Computed values

one molybdenum atom on an unsupported 1T-phase HfSe₂ monolayer with one selenium vacancy on the upper side | RPBE on r2SCAN+rVV10 geometries (remark: the same calculation in r2SCAN+rVV10 missed its lab check) | E_sheet + E_free atom − E_sheet+atom at the most stable site: 3.05 eV | transition-state energy for penetration relative to the free atom: -1.36 eV | ΔE_min (ref. adatom on pristine sheet): -0.21 eV | transition-state energy for passing through the sheet, relative to an adatom on the pristine sheet: 1.49 eV
In single atom + 2 V_Se2 (adjacent columns) in free-standing 1H-WSe₂ monolayer | HSE06+rVV10 on r2SCAN+rVV10 geometries (remark: the same calculation in r2SCAN+rVV10 missed its lab check) | E_sheet + E_free atom − E_sheet+atom at the most stable site: 2.77 eV | ΔE_min (ref. adatom on pristine sheet): -1.89 eV
single Ti atom on suspended single-layer InSe with one V_Se in the top face | r2SCAN+rVV10 (remark: this method missed its lab check; a lower state that displaces an atom of the sheet isn't counted) | E_sheet + E_free atom − E_sheet+atom at the most stable site: 4.21 eV | ΔE at the most stable site vs. bulk Ti: 0.67 eV | ΔE_min (ref. adatom on pristine sheet): -2.61 eV
free-standing monolayer h-BN with a four-atom hole (one N and its three neighbours) whose 6 rim atoms are O-substituted, plus one adsorbed V atom | rev-vdW-DF2 on r2SCAN+rVV10 geometries (remark: the same calculation in r2SCAN+rVV10 missed its lab check) | E_sheet + E_free atom − E_sheet+atom at the most stable site: 0.77 eV | transition-state energy for penetration relative to the free atom: -0.79 eV | ΔE_min (ref. adatom on pristine sheet): 0.00 eV | transition-state energy for passing through the sheet, relative to an adatom on the pristine sheet: -0.02 eV
one Ag atom on free-standing monolayer 1T-SnS2 with one S vacancy in the upper face | HSE06+rVV10 on r2SCAN+rVV10 geometries (remark: the same calculation in r2SCAN+rVV10 missed its lab check) | E_sheet + E_free atom − E_sheet+atom at the most stable site: 2.02 eV | transition-state energy for penetration relative to the free atom: -0.73 eV | ΔE_min (ref. adatom on pristine sheet): -0.49 eV | transition-state energy for passing through the sheet, relative to an adatom on the pristine sheet: 0.80 eV
one Ga atom on free-standing pristine monolayer 1H-MoS2 | HSE06+rVV10 on r2SCAN+rVV10 geometries (remark: the same calculation in r2SCAN+rVV10 missed its lab check) | E_sheet + E_free atom − E_sheet+atom at the most stable site: 1.51 eV | transition-state energy for penetration relative to the free atom: 3.23 eV
one Y atom on free-standing pristine graphene | RPBE on r2SCAN+rVV10 geometries (remark: the same calculation in r2SCAN+rVV10 missed its lab check) | E_sheet + E_free atom − E_sheet+atom at the most stable site: 0.95 eV | transition-state energy for penetration relative to the free atom: 6.97 eV
Cu (#225), pair of substitutional titanium (replacing copper) and interstitial hydrogen atoms, separated by 1.87 Å, 3 host atoms adjacent to both, 3 Cu around H, 108-site supercell | PBEsol on rescaled r2SCAN geometries (remark: not checked against measurements) | binding energy of the complex (positive if association is favoured): -0.104 eV
one Ag atom on free-standing monolayer 1H-MoS2 with two S vacancies, one in each face and as close as they can be | rev-vdW-DF2 on r2SCAN+rVV10 geometries (remark: the same calculation in r2SCAN+rVV10 missed its lab check) | E_sheet + E_free atom − E_sheet+atom at the most stable site: 2.13 eV | transition-state energy for penetration relative to the free atom: 2.08 eV | ΔE_min (ref. adatom on pristine sheet): -1.42 eV | transition-state energy for passing through the sheet, relative to an adatom on the pristine sheet: 2.79 eV
Mo single atom on freestanding graphene with a one-hexagon pore whose 6 edge atoms are singly passivated by F | HSE06+rVV10 on r2SCAN+rVV10 geometries (remark: the same calculation in r2SCAN+rVV10 missed its lab check; a lower state that displaces an atom of the sheet isn't counted) | E_sheet + E_free atom − E_sheet+atom at the most stable site: 0.67 eV | ΔE_min (ref. adatom on pristine sheet): -0.40 eV
Mo (#229), pair of carbon interstitials, 108-site cell, pair separation 2.45 Å, 3 common host neighbours, 6 Mo neighbours for each C | r²SCAN (remark: not checked against measurements; the interaction reaches far, so further shells and periodic images may matter) | binding energy of the complex (positive if association is favoured): -0.638 eV
single ruthenium atom on free-standing graphene with a divacancy whose 4 rim atoms alternate N, O, N, ... | HSE06+rVV10 on r2SCAN+rVV10 geometries (remark: the same calculation in r2SCAN+rVV10 missed its lab check) | E_sheet + E_free atom − E_sheet+atom at the most stable site: 3.30 eV | ΔE_min (ref. adatom on pristine sheet): -1.94 eV
isolated Sr atom on suspended graphene with a 555-777 reconstructed double vacancy | rev-vdW-DF2 on r2SCAN+rVV10 geometries (remark: the same calculation in r2SCAN+rVV10 missed its lab check) | E_sheet + E_free atom − E_sheet+atom at the most stable site: 2.79 eV | transition-state energy for penetration relative to the free atom: 6.68 eV | ΔE_min (ref. adatom on pristine sheet): -1.86 eV | transition-state energy for passing through the sheet, relative to an adatom on the pristine sheet: 7.61 eV
isolated Sb atom on substrate-free 1H-MoTe₂ single layer with a through-thickness Te divacancy, one Te atom missing from each face at the same lateral site | r2SCAN+rVV10 (remark: this method missed its lab check) | E_sheet + E_free atom − E_sheet+atom at the most stable site: 3.18 eV | transition-state energy for penetration relative to the free atom: -2.94 eV | ΔE at the most stable site vs. bulk Sb: -0.39 eV | ΔETS for passing through the sheet (ref. bulk Sb): -0.15 eV | ΔE_min (ref. adatom on pristine sheet): -2.77 eV | transition-state energy for passing through the sheet, relative to an adatom on the pristine sheet: -2.53 eV
single Mo adatom on suspended single-layer 1H-MoS₂ containing one S vacancy in its upper face, at 2% biaxial tension | rev-vdW-DF2 on r2SCAN+rVV10 geometries (remark: the same calculation in r2SCAN+rVV10 missed its lab check) | E_sheet + E_free atom − E_sheet+atom at the most stable site: 4.37 eV | ΔE_min (ref. adatom on pristine sheet): -2.46 eV
one Sr atom on free-standing pristine monolayer 1H-NbS2 | r2SCAN+rVV10 on rev-vdW-DF2 geometries (remark: this method missed its lab check; noisy, as this method makes the sheet falsely magnetic) | E_sheet + E_free atom − E_sheet+atom at the most stable site: 5.32 eV | transition-state energy for penetration relative to the free atom: 1.21 eV
single Cu atom on suspended single-layer GaS with one V_S in the top face | r2SCAN+rVV10 (remark: this method missed its lab check) | E_sheet + E_free atom − E_sheet+atom at the most stable site: 3.12 eV | transition-state energy for penetration relative to the free atom: -1.30 eV | ΔE at the most stable site vs. bulk Cu: 1.01 eV | ΔETS for passing through the sheet (ref. bulk Cu): 2.83 eV | ΔE_min (ref. adatom on pristine sheet): -2.10 eV | transition-state energy for passing through the sheet, relative to an adatom on the pristine sheet: -0.28 eV
one Ta atom on free-standing monolayer 1T-PtSe2 with one Se vacancy in the upper face | rev-vdW-DF2 on r2SCAN+rVV10 geometries (remark: the same calculation in r2SCAN+rVV10 missed its lab check; a lower state that displaces an atom of the sheet isn't counted; a site away from the opening is lower) | E_sheet + E_free atom − E_sheet+atom at the most stable site: 7.56 eV
one Fe atom on free-standing pristine monolayer 1T-HfS2 | rev-vdW-DF2 on r2SCAN+rVV10 geometries (remark: the same calculation in r2SCAN+rVV10 missed its lab check) | E_sheet + E_free atom − E_sheet+atom at the most stable site: 3.91 eV
Ta (#229), pair of hydrogen and nitrogen interstitials, supercell size: 108 sites | PBEsol on rescaled r2SCAN geometries (remark: not checked against measurements) | E_bind for the most energetically favourable geometry found (positive if bound): 0.064 eV
single manganese atom on free-standing graphene with a divacancy whose 4 rim carbons each carry one H | RPBE on r2SCAN+rVV10 geometries (remark: the same calculation in r2SCAN+rVV10 missed its lab check) | E_sheet + E_free atom − E_sheet+atom at the most stable site: 0.10 eV | transition-state energy for penetration relative to the free atom: 0.39 eV | ΔE_min (ref. adatom on pristine sheet): -0.33 eV | transition-state energy for passing through the sheet, relative to an adatom on the pristine sheet: 0.16 eV
individual Ru atom on a free-standing 1H-WSe₂ membrane with a single-atom W vacancy | RPBE on r2SCAN+rVV10 geometries (remark: the same calculation in r2SCAN+rVV10 missed its lab check) | E_sheet + E_free atom − E_sheet+atom at the most stable site: 9.14 eV | ΔE_min (ref. adatom on pristine sheet): -7.54 eV
one Fe atom on free-standing monolayer 1T-TiS2 with one S vacancy in the upper face | HSE06+rVV10 on r2SCAN+rVV10 geometries (remark: the same calculation in r2SCAN+rVV10 missed its lab check) | E_sheet + E_free atom − E_sheet+atom at the most stable site: 2.92 eV | transition-state energy for penetration relative to the free atom: -1.78 eV | ΔE_min (ref. adatom on pristine sheet): 0.44 eV | transition-state energy for passing through the sheet, relative to an adatom on the pristine sheet: 1.58 eV
Fe adatom on a free-standing 1H-TaS₂ monolayer containing a single top-layer S vacancy | r2SCAN+rVV10 on rev-vdW-DF2 geometries (remark: this method missed its lab check; noisy, as this method makes the sheet falsely magnetic) | E_sheet + E_free atom − E_sheet+atom at the most stable site: 3.91 eV | transition-state energy for penetration relative to the free atom: -1.80 eV | ΔE_min (ref. adatom on pristine sheet): 0.05 eV | transition-state energy for passing through the sheet, relative to an adatom on the pristine sheet: 2.16 eV
isolated Ta atom on substrate-free 1H-MoTe₂ single layer with a through-thickness Te divacancy, one Te atom missing from each face at the same lateral site | HSE06+rVV10 on r2SCAN+rVV10 geometries (remark: the same calculation in r2SCAN+rVV10 missed its lab check) | E_sheet + E_free atom − E_sheet+atom at the most stable site: 7.31 eV | transition-state energy for penetration relative to the free atom: -6.32 eV | ΔE_min (ref. adatom on pristine sheet): -4.90 eV | transition-state energy for passing through the sheet, relative to an adatom on the pristine sheet: -3.91 eV
Co adatom on free-standing 1T-phase PtSe₂ monolayer with a single Pt monovacancy | RPBE on r2SCAN+rVV10 geometries (remark: the same calculation in r2SCAN+rVV10 missed its lab check; a much deeper state that heals the lattice may be missing; a lower state that displaces an atom of the sheet isn't counted) | E_sheet + E_free atom − E_sheet+atom at the most stable site: 4.39 eV | ΔE_min (ref. adatom on pristine sheet): -2.71 eV
Ir single atom on a free-standing 1H-WSe₂ monolayer with a single O-for-Se substitution in the top Se layer | RPBE on r2SCAN+rVV10 geometries (remark: the same calculation in r2SCAN+rVV10 missed its lab check) | E_sheet + E_free atom − E_sheet+atom at the most stable site: 1.91 eV | ΔE_min (ref. adatom on pristine sheet): -0.07 eV
single palladium atom on free-standing graphene with a divacancy whose 4 rim carbons each carry one H | r2SCAN+rVV10 (remark: this method missed its lab check) | E_sheet + E_free atom − E_sheet+atom at the most stable site: 1.80 eV | transition-state energy for penetration relative to the free atom: -0.70 eV | ΔE at the most stable site vs. bulk Pd: 2.64 eV | ΔETS for passing through the sheet (ref. bulk Pd): 3.74 eV | ΔE_min (ref. adatom on pristine sheet): -0.28 eV | transition-state energy for passing through the sheet, relative to an adatom on the pristine sheet: 0.82 eV
one Re atom on free-standing monolayer 1H-WS2 with one W vacancy | HSE06+rVV10 on r2SCAN+rVV10 geometries (remark: the same calculation in r2SCAN+rVV10 missed its lab check; a second code binds it more weakly) | E_sheet + E_free atom − E_sheet+atom at the most stable site: 13.22 eV
one Ni atom on a perfect, vacancy-free 1T-SnS₂ ML sheet (freestanding) | HSE06+rVV10 on r2SCAN+rVV10 geometries (remark: the same calculation in r2SCAN+rVV10 missed its lab check) | E_sheet + E_free atom − E_sheet+atom at the most stable site: 3.33 eV | transition-state energy for penetration relative to the free atom: -1.32 eV
isolated In atom on free-standing monolayer h-BN with a four-atom hole (one N and its 3 neighbours) passivated by one H on each of its 6 rim atoms | RPBE on r2SCAN+rVV10 geometries (remark: the same calculation in r2SCAN+rVV10 missed its lab check) | E_sheet + E_free atom − E_sheet+atom at the most stable site: -0.06 eV | transition-state energy for penetration relative to the free atom: 1.91 eV | ΔE_min (ref. adatom on pristine sheet): -0.04 eV | transition-state energy for passing through the sheet, relative to an adatom on the pristine sheet: 1.81 eV
single Sb atom on freestanding monolayer h-BN with a divacancy | rev-vdW-DF2 on r2SCAN+rVV10 geometries (remark: the same calculation in r2SCAN+rVV10 missed its lab check) | E_sheet + E_free atom − E_sheet+atom at the most stable site: 5.75 eV | transition-state energy for penetration relative to the free atom: -4.25 eV | ΔE_min (ref. adatom on pristine sheet): -5.57 eV | transition-state energy for passing through the sheet, relative to an adatom on the pristine sheet: -4.08 eV